Compound	Symmetry	System	Theory	Remark	Result	expt.
B4 magnesium oxide (11$\bar{2}$0) surface	-	6.6 Å film	DFT-LDA	doubtful: it includes the strain energy of another functional's geometry	surface energy γ 1.68 J m⁻²	MgO (Fm-3m): mean surface energy = 1 J/m² (298 K, in vacuum or inert gas)
orthorhombic ordered Ge$_{0.75}$Si$_{0.25}$O$_{2}$	Pmmm, No. 47	bismuth substitutional on germanium (site 1 of 3), 1 in 9	r²SCAN	-	cell length a 2.887 angstrom; b-axis lattice constant 6.277 angstrom; lattice parameter c 6.257 angstrom; average of the 6 shortest interatomic distances from the doping site 2.093 angstrom; change in average atomic volume 5.537 %	-
tetragonal ordered ZrGe$_{0.5}$Si$_{0.5}$O$_{4}$	I$\bar{4}$, No. 82	-	PW91	doubtful: it includes the strain energy of another functional's geometry	formation enthalpy -2.91 eV/atom	-
Mo$_{3}$NbV$_{2}$S$_{12}$	-	atomically thin sheet	r²SCAN	-	alloy formation energy referenced to the corresponding MoVS$_{4}$ and MoNbS$_{4}$ sheets 2.247 meV/atom	-
trigonal HfTaCr$_{4}$N$_{6}$	P3m1, No. 156	neutral chromium antisite on the tantalum site, 48-atom cell	GGA-PBE	not the ground state	mean outward NN displacement Δr around the defect -0.051 angstrom; maximum host-atom displacement 0.097 angstrom	-
Li2PdGa	F-43m	-	PET-MAD-S 1.6 (machine-learned potential)	-	formation enthalpy -0.55 eV/atom	-
tetragonal KNiPS$_{4}$	P4$_{2}$/mnm, No. 136	-	r²SCAN	-	cell length a 8.280 angstrom; lattice parameter c 10.83 angstrom	-
monoclinic Sc$_{2}$GaAl$_{3}$N$_{6}$	C2/m, No. 12	-	MACE-MPA-0 (machine-learned potential)	-	mean atomic volume 9.9 Å³/atom	-
orthorhombic Co$_{3}$NiSi$_{8}$	Fmmm, No. 69	ruthenium substitutional on cobalt (site 2 of 2), 1 in 6	GGA-PBEsol	-	electronic density of states near the Fermi level (within about 0.4 eV) 0.317 states/eV per atom	-
Hf$_{3}$S$_{2}$Se$_{2}$Te$_{2}$	-	neutral vacant hafnium site (next to 1 S, 3 Se and 2 Te) in a sheet, 27-atom cell, from the pure elements	GGA-PBE	doubtful: it includes the strain energy of another functional's geometry	energy of formation 5.53 eV	-
monoclinic In$_{3}$Cu$_{5}$O$_{4}$	P2, No. 3	-	PW91	doubtful	electronic density of states near the Fermi level (within about 0.4 eV) 0.184 states/eV per atom	-
ordered Hf$_{0.5}$Ti$_{0.5}$O$_{2}$	-	(100)-oriented slab, about 8 Å thick, with S for the outermost O	GGA-PBEsol	-	average nearest-neighbor distance 1.935 angstrom; vertical height h between the lowest and highest atoms 8.599 angstrom; nearest-neighbour separation between a substitutional atom and the host film 2.429 angstrom	-
LiGdAg2	P4/mmm	-	GGA-PBEsol	-	electronic density of states near the Fermi level (within about 0.4 eV) 1.041 states/eV per atom; electron spin polarization in an energy window around E$_{F}$ -40.52 %; largest local spin magnetic moment μ$_{spin}$ 6.905 μ_B	-
ordered Sn$_{0.5}$Ge$_{0.5}$S$_{2}$	-	neutral vacant germanium site in a sheet, 24-atom cell	HSE06@PBE	-	VBM depth below vacuum 6.73 eV	-
β-Si3N4	P63/m	neutral Si vacancy, 28-atom cell, Si-rich	PET-OMat-S (machine-learned potential)	-	energy of formation 11.23 eV	-
rhombohedral SrAg$_{4}$AsSb	R3m, No. 160	neutral vacant strontium site, 28-atom cell	GGA-PBEsol	-	mean outward NN displacement Δr around the defect -0.017 angstrom; maximum host-atom displacement 0.148 angstrom	-